Crystal, Space group, System, Functional, Remark, Result
CsCl-type NiAl, -, substitutional lithium on the nickel site, PBEsol, not checked against measurements, change in formation energy at a hydrostatic volume change of -1.5% 39 meV; change in formation energy at a hydrostatic volume change of +1.5% -42 meV; change in formation energy at -2% biaxial strain in the (001) plane 38 meV; change in formation energy at +2% biaxial strain in the (001) plane -39 meV; change in formation energy at -1% strain under uniaxial stress along [100] 5 meV; change in formation energy at +1% strain under uniaxial stress along [100] -6 meV
monoclinic HfO2, -, "fluorine–hydrogen defect pair (F_i–H_i), in its lowest form at each charge", HSE06, not checked against measurements, change in formation energy at a hydrostatic volume change of -1.5% (charge 0) 95 meV; change in formation energy at a hydrostatic volume change of +1.5% (charge 0) -80 meV; change in formation energy at -2% biaxial strain in the (001) plane (charge 0) 20 meV; change in formation energy at +2% biaxial strain in the (001) plane (charge 0) -18 meV; change in formation energy at -1% strain under uniaxial stress along [100] (charge 0) -20 meV; change in formation energy at +1% strain under uniaxial stress along [100] (charge 0) 11 meV
rocksalt TaC, -, substitutional titanium on the tantalum site, PBEsol, not checked against measurements, change in formation energy at a hydrostatic volume change of -1.5% -61 meV; change in formation energy at a hydrostatic volume change of +1.5% 55 meV; change in formation energy at -2% biaxial strain in the (001) plane -169 meV; change in formation energy at +2% biaxial strain in the (001) plane 98 meV; change in formation energy at -1% strain under uniaxial stress along [100] -33 meV; change in formation energy at +1% strain under uniaxial stress along [100] 22 meV
cubic Y2O3, Ia-3, "aluminum–hydrogen defect pair (Al_Y–H_i), in its lowest form at each charge", HSE06, the supercell may bias an open shell's anisotropy; not checked against measurements, "change in formation energy at a hydrostatic volume change of -1.5% (charge +2, Fermi level at the valence band top) -70 meV; change in formation energy at a hydrostatic volume change of +1.5% (charge +2, Fermi level at the valence band top) 53 meV; change in formation energy at -2% biaxial strain in the (001) plane in the most favourable orientation (charge +2, Fermi level at the valence band top) -122 meV; change in formation energy at +2% biaxial strain in the (001) plane in the most favourable orientation (charge +2, Fermi level at the valence band top) 66 meV; change in formation energy at -1% strain under uniaxial stress along [110] in the most favourable orientation (charge +2, Fermi level at the valence band top) -59 meV; change in formation energy at +1% strain under uniaxial stress along [110] in the most favourable orientation (charge +2, Fermi level at the valence band top) -46 meV"
corundum (Al2O3), -, "substitutional iron on the aluminum site, in its lowest form at each charge", HSE06, the supercell may bias an open shell's anisotropy; not checked against measurements, "change in formation energy at a hydrostatic volume change of -1.5% (charge -1, Fermi level at the valence band top) 167 meV; change in formation energy at a hydrostatic volume change of +1.5% (charge -1, Fermi level at the valence band top) -164 meV; change in formation energy at -2% biaxial strain in the (001) plane (charge -1, Fermi level at the valence band top) 309 meV; change in formation energy at +2% biaxial strain in the (001) plane (charge -1, Fermi level at the valence band top) -540 meV; change in formation energy at -1% strain under uniaxial stress along [100] in the most favourable orientation (charge -1, Fermi level at the valence band top) 45 meV; change in formation energy at +1% strain under uniaxial stress along [100] in the most favourable orientation (charge -1, Fermi level at the valence band top) -101 meV"
4H-SiC, -, "boron–oxygen defect pair (B_Si–O_C), in its lowest form at each charge", HSE06, not checked against measurements, change in formation energy at a hydrostatic volume change of -1.5% (charge 0) -126 meV; change in formation energy at a hydrostatic volume change of +1.5% (charge 0) 118 meV; change in formation energy at -2% biaxial strain in the (001) plane (charge 0) -223 meV; change in formation energy at +2% biaxial strain in the (001) plane (charge 0) 110 meV; change in formation energy at -1% strain under uniaxial stress along [100] in the most favourable orientation (charge 0) -133 meV; change in formation energy at +1% strain under uniaxial stress along [100] in the most favourable orientation (charge 0) -23 meV
diamond cubic Si, Fd-3m, "aluminum–nickel defect pair (Al_Si–Ni_i), in its lowest form at each charge", HSE06, -, change in formation energy at a hydrostatic volume change of -1.5% (charge 0) 110 meV; change in formation energy at a hydrostatic volume change of +1.5% (charge 0) -107 meV; change in formation energy at -2% biaxial strain in the (001) plane in the most favourable orientation (charge 0) 119 meV; change in formation energy at +2% biaxial strain in the (001) plane in the most favourable orientation (charge 0) -210 meV; change in formation energy at -1% strain under uniaxial stress along [110] in the most favourable orientation (charge 0) 0 meV; change in formation energy at +1% strain under uniaxial stress along [110] in the most favourable orientation (charge 0) -58 meV
ZB InP, -, "oxygen–phosphorus defect pair (O_P–P_In), in its lowest form at each charge", HSE06, -, "change in formation energy at a hydrostatic volume change of -1.5% (charge +3, Fermi level at the valence band top) 21 meV; change in formation energy at a hydrostatic volume change of +1.5% (charge +3, Fermi level at the valence band top) -34 meV; change in formation energy at -2% biaxial strain in the (001) plane in the most favourable orientation (charge +3, Fermi level at the valence band top) 208 meV; change in formation energy at +2% biaxial strain in the (001) plane in the most favourable orientation (charge +3, Fermi level at the valence band top) 309 meV; change in formation energy at -1% strain under uniaxial stress along [110] in the most favourable orientation (charge +3, Fermi level at the valence band top) 135 meV; change in formation energy at +1% strain under uniaxial stress along [110] in the most favourable orientation (charge +3, Fermi level at the valence band top) 59 meV"
rhombohedral LaAlO3, -, "substitutional silicon on the aluminum site, in its lowest form at each charge", HSE06, "rough, as the host's stress is far from linear; not checked against measurements", "change in formation energy at a hydrostatic volume change of -1.5% (charge +1, Fermi level at the valence band top) -85 meV; change in formation energy at a hydrostatic volume change of +1.5% (charge +1, Fermi level at the valence band top) 82 meV; change in formation energy at +2% biaxial strain in the (001) plane (charge +1, Fermi level at the valence band top) 265 meV; change in formation energy at -1% strain under uniaxial stress along [100] (charge +1, Fermi level at the valence band top) 59 meV; change in formation energy at +1% strain under uniaxial stress along [100] (charge +1, Fermi level at the valence band top) 55 meV"
cubic diamond (C), -, "aluminum–vacancy defect pair (Al_C–V_C), in its lowest form at each charge", HSE06, -, "change in formation energy at a hydrostatic volume change of -1.5% (charge -1, Fermi level at the valence band top) 209 meV; change in formation energy at a hydrostatic volume change of +1.5% (charge -1, Fermi level at the valence band top) -212 meV; change in formation energy at -2% biaxial strain in the (001) plane in the most favourable orientation (charge -1, Fermi level at the valence band top) 303 meV; change in formation energy at +2% biaxial strain in the (001) plane in the most favourable orientation (charge -1, Fermi level at the valence band top) -788 meV; change in formation energy at -1% strain under uniaxial stress along [110] in the most favourable orientation (charge -1, Fermi level at the valence band top) -57 meV; change in formation energy at +1% strain under uniaxial stress along [110] in the most favourable orientation (charge -1, Fermi level at the valence band top) -313 meV"
ZB GaAs, -, "substitutional boron on the arsenic site, in its lowest form at each charge", HSE06, -, "change in formation energy at a hydrostatic volume change of -1.5% (charge -2, Fermi level at the valence band top) -123 meV; change in formation energy at a hydrostatic volume change of +1.5% (charge -2, Fermi level at the valence band top) 114 meV; change in formation energy at -2% biaxial strain in the (001) plane in the most favourable orientation (charge -2, Fermi level at the valence band top) -356 meV; change in formation energy at +2% biaxial strain in the (001) plane in the most favourable orientation (charge -2, Fermi level at the valence band top) -106 meV; change in formation energy at -1% strain under uniaxial stress along [110] in the most favourable orientation (charge -2, Fermi level at the valence band top) -164 meV; change in formation energy at +1% strain under uniaxial stress along [110] in the most favourable orientation (charge -2, Fermi level at the valence band top) -25 meV"
wurtzite AlN, P63mc, "substitutional chromium on the aluminum site, in its lowest form at each charge", HSE06, not checked against measurements, "change in formation energy at a hydrostatic volume change of -1.5% (charge +1, Fermi level at the valence band top) 14 meV; change in formation energy at a hydrostatic volume change of +1.5% (charge +1, Fermi level at the valence band top) -12 meV; change in formation energy at -2% biaxial strain in the (001) plane (charge +1, Fermi level at the valence band top) -128 meV; change in formation energy at +2% biaxial strain in the (001) plane (charge +1, Fermi level at the valence band top) 122 meV; change in formation energy at -1% strain under uniaxial stress along [100] in the most favourable orientation (charge +1, Fermi level at the valence band top) -27 meV; change in formation energy at +1% strain under uniaxial stress along [100] in the most favourable orientation (charge +1, Fermi level at the valence band top) 24 meV"
wurtzite GaN, P63mc, "vacancy of Ga next to a vacancy of N, in its lowest form at each charge", HSE06, not checked against measurements, change in formation energy at a hydrostatic volume change of -1.5% (charge 0) 144 meV; change in formation energy at a hydrostatic volume change of +1.5% (charge 0) -163 meV; change in formation energy at -2% biaxial strain in the (001) plane (charge 0) 217 meV; change in formation energy at +2% biaxial strain in the (001) plane (charge 0) -414 meV; change in formation energy at -1% strain under uniaxial stress along [100] in the most favourable orientation (charge 0) 36 meV; change in formation energy at +1% strain under uniaxial stress along [100] in the most favourable orientation (charge 0) -86 meV
fcc Al, -, substitutional copper atom, PBEsol, this method missed its lab check, change in formation energy at a hydrostatic volume change of -1.5% -52 meV; change in formation energy at a hydrostatic volume change of +1.5% 50 meV; change in formation energy at -2% biaxial strain in the (111) plane -75 meV; change in formation energy at +2% biaxial strain in the (111) plane 72 meV; change in formation energy at -1% strain under uniaxial stress along [100] -7 meV; change in formation energy at +1% strain under uniaxial stress along [100] 13 meV
CsCl-type RuAl, -, substitutional tungsten on the aluminum site, PBEsol, not checked against measurements, change in formation energy at a hydrostatic volume change of -1.5% 68 meV; change in formation energy at a hydrostatic volume change of +1.5% -60 meV; change in formation energy at -2% biaxial strain in the (001) plane 117 meV; change in formation energy at +2% biaxial strain in the (001) plane -58 meV; change in formation energy at -1% strain under uniaxial stress along [100] 18 meV; change in formation energy at +1% strain under uniaxial stress along [100] -13 meV
InGaZnO4, P2/m, "tungsten–oxygen defect pair (W_In–O_i), with its cations ordered, in its lowest form at each charge", HSE06, not checked against measurements, "change in formation energy at a hydrostatic volume change of -1.5% (charge +1, Fermi level at the valence band top) 149 meV; change in formation energy at a hydrostatic volume change of +1.5% (charge +1, Fermi level at the valence band top) -162 meV; change in formation energy at -2% biaxial strain in the (001) plane (charge +1, Fermi level at the valence band top) -83 meV; change in formation energy at +2% biaxial strain in the (001) plane (charge +1, Fermi level at the valence band top) 140 meV; change in formation energy at -1% strain under uniaxial stress along [100] (charge +1, Fermi level at the valence band top) 56 meV; change in formation energy at +1% strain under uniaxial stress along [100] (charge +1, Fermi level at the valence band top) -56 meV"
alpha-quartz SiO2, P3221, "substitutional hafnium on the silicon site, in its lowest form at each charge", HSE06, not checked against measurements, change in formation energy at a hydrostatic volume change of -1.5% (charge 0) 72 meV; change in formation energy at a hydrostatic volume change of +1.5% (charge 0) -68 meV; change in formation energy at -2% biaxial strain in the (001) plane (charge 0) 182 meV; change in formation energy at +2% biaxial strain in the (001) plane (charge 0) -164 meV; change in formation energy at -1% strain under uniaxial stress along [100] in the most favourable orientation (charge 0) -11 meV; change in formation energy at +1% strain under uniaxial stress along [100] in the most favourable orientation (charge 0) -70 meV
CuAu-I ordered In0.5Ga0.5As, -, "arsenic on the gallium site, an ordered alloy, in its lowest form at each charge", HSE06, not checked against measurements, "change in formation energy at a hydrostatic volume change of -1.5% (charge +1, Fermi level at the valence band top) 57 meV; change in formation energy at a hydrostatic volume change of +1.5% (charge +1, Fermi level at the valence band top) -56 meV; change in formation energy at -2% biaxial strain in the (001) plane (charge +1, Fermi level at the valence band top) 157 meV; change in formation energy at +2% biaxial strain in the (001) plane (charge +1, Fermi level at the valence band top) -123 meV; change in formation energy at -1% strain under uniaxial stress along [100] of the tetragonal cell (charge +1, Fermi level at the valence band top) 71 meV; change in formation energy at +1% strain under uniaxial stress along [100] of the tetragonal cell (charge +1, Fermi level at the valence band top) -11 meV"
monoclinic ZrO2, P21/c, "carbon–hydrogen defect pair (C_O–H_i), in its lowest form at each charge", HSE06, not checked against measurements, "change in formation energy at a hydrostatic volume change of -1.5% (charge +3, Fermi level at the valence band top) 196 meV; change in formation energy at a hydrostatic volume change of +1.5% (charge +3, Fermi level at the valence band top) -191 meV; change in formation energy at -2% biaxial strain in the (001) plane (charge +3, Fermi level at the valence band top) -232 meV; change in formation energy at +2% biaxial strain in the (001) plane (charge +3, Fermi level at the valence band top) -57 meV; change in formation energy at -1% strain under uniaxial stress along [100] (charge +3, Fermi level at the valence band top) 63 meV; change in formation energy at +1% strain under uniaxial stress along [100] (charge +3, Fermi level at the valence band top) -57 meV"
rocksalt MgO, -, "substitutional carbon on the oxygen site, in its lowest form at each charge", HSE06, the supercell may bias an open shell's anisotropy; not checked against measurements, change in formation energy at a hydrostatic volume change of -1.5% (charge 0) 108 meV; change in formation energy at a hydrostatic volume change of +1.5% (charge 0) -105 meV; change in formation energy at -2% biaxial strain in the (001) plane in the most favourable orientation (charge 0) 210 meV; change in formation energy at +2% biaxial strain in the (001) plane in the most favourable orientation (charge 0) -179 meV; change in formation energy at -1% strain under uniaxial stress along [110] in the most favourable orientation (charge 0) 19 meV; change in formation energy at +1% strain under uniaxial stress along [110] in the most favourable orientation (charge 0) -71 meV
theta-TaN, P-6m2, substitutional magnesium on the tantalum site, PBEsol, not checked against measurements, change in formation energy at a hydrostatic volume change of -1.5% -16 meV; change in formation energy at a hydrostatic volume change of +1.5% 4 meV; change in formation energy at -2% biaxial strain in the (001) plane 60 meV; change in formation energy at +2% biaxial strain in the (001) plane -144 meV; change in formation energy at -1% strain under uniaxial stress along [100] 20 meV; change in formation energy at +1% strain under uniaxial stress along [100] -17 meV
zinc-blende AlAs, F-43m, "Al on As's site, in its lowest form at each charge", HSE06, not checked against measurements, "change in formation energy at a hydrostatic volume change of -1.5% (charge +1, Fermi level at the valence band top) 77 meV; change in formation energy at a hydrostatic volume change of +1.5% (charge +1, Fermi level at the valence band top) -76 meV; change in formation energy at -2% biaxial strain in the (001) plane in the most favourable orientation (charge +1, Fermi level at the valence band top) 163 meV; change in formation energy at +2% biaxial strain in the (001) plane in the most favourable orientation (charge +1, Fermi level at the valence band top) 3 meV; change in formation energy at -1% strain under uniaxial stress along [110] in the most favourable orientation (charge +1, Fermi level at the valence band top) 85 meV; change in formation energy at +1% strain under uniaxial stress along [110] in the most favourable orientation (charge +1, Fermi level at the valence band top) 2 meV"
Ag, Fm-3m, substitutional zinc atom, PBEsol, this method missed its lab check, change in formation energy at a hydrostatic volume change of -1.5% -28 meV; change in formation energy at a hydrostatic volume change of +1.5% 26 meV; change in formation energy at -2% biaxial strain in the (111) plane -60 meV; change in formation energy at +2% biaxial strain in the (111) plane 27 meV; change in formation energy at -1% strain under uniaxial stress along [100] -3 meV; change in formation energy at +1% strain under uniaxial stress along [100] 1 meV
beta-Ga2O3, C2/m, "carbon–silicon defect pair (C_O–Si_Ga), in its lowest form at each charge", HSE06, the supercell may bias an open shell's anisotropy; not checked against measurements, change in formation energy at a hydrostatic volume change of -1.5% (charge 0) -2 meV; change in formation energy at a hydrostatic volume change of +1.5% (charge 0) 0 meV; change in formation energy at -2% biaxial strain in the (001) plane (charge 0) 135 meV; change in formation energy at +2% biaxial strain in the (001) plane (charge 0) -135 meV; change in formation energy at -1% strain under uniaxial stress along [100] (charge 0) 8 meV; change in formation energy at +1% strain under uniaxial stress along [100] (charge 0) -7 meV